Simulation summary

Formula  Space group  System  Functional  Remark  Formation enthalpy [eV]
Ag3O  P-31m  neutral Ag vacancy, 24-atom cell, O-rich  DFT-LDA  doubtful: it includes the strain energy of another functional's geometry  1.33